DFT results

crystal & symmetry & system & method & energy relative to the R3m phase [meV atom⁻¹] \\
\hline
2H-SiC & P63mc & started as wurtzite & DFT-PBE & 3.39 \\